Calculated properties

Formula, Space group, System, Functional, Remark, Result
B1-phase Al0.75Sc0.25N with Hf occupying 12.5% of the cation sites and 4.17% of the cation sites vacant for charge compensation, -, "fully relaxed, single Al28Sc12Hf6N48 SQS", r2SCAN+rVV10, -, average Bader charge per Al atom 2.52 e; average Bader charge per Sc atom 1.89 e; average Bader charge per Hf atom 2.38 e; average Bader charge per N atom -2.24 e
electron-induced dipolar dissociation of gaseous C2H5Br into Br⁻ and C2H5⁺, -, parent molecule: bromoethane, B2GP-PLYP-D3(BJ)//ωB97X-D3(BJ), not checked against measurements, "E_th (thermochemical, 0 K) 7.73 eV"
ZnInGaO4, R3m, "Ti on Ga's site, with the pure elements as reservoirs", HSE06, a hybrid suits this metal reservoir poorly; not checked against measurements, E_form (E_F at midgap) -4.33 eV; most stable charge state with the Fermi level at midgap 1 e; formation energy E_f of the defect with charge +1 for a Fermi level at the top of the valence band -5.85 eV
"layered hexagonal phase of GaN with an yttrium cation fraction of 33.3%, constrained to stay flat", -, "-3% biaxial strain relative to the wurtzite phase's (0001) plane, one Ga32Y16N48 SQS cell", r2SCAN+rVV10, -, volume per cation 27.72 Å3; c/a axial ratio 1.788; mean of the two in-plane normal stresses (positive in tension) -9.4 GPa